Simulation summary

| Crystal | Case | Method | Remark | Core-level O 1s binding-energy shift (relative to its element's mean in the defect-free film) [eV] |
|---|---|---|---|---|
| InGaZnO₄ in the amorphous state | O atom (neighbours Ga at 1.85 Å (which has 3 O), In at 2.07 Å (6 O), In at 2.08 Å (5 O); 2.69 Å from the defect) at an O vacancy holding one H (charge +1; as H on metal; the missing O was bonded to 2 Ga and 1 Zn; nearest metals Ga at 1.8 Å, Zn at 2.0 Å, Ga at 2.8 Å, In at 2.9 Å and In at 3.4 Å) | r²SCAN ΔSCF | not checked against measurements; a learned potential made the glass; includes a lasting rearrangement of the glass; without the cell's charged background, about 0.2 eV higher per unit of positive charge | 0.18 |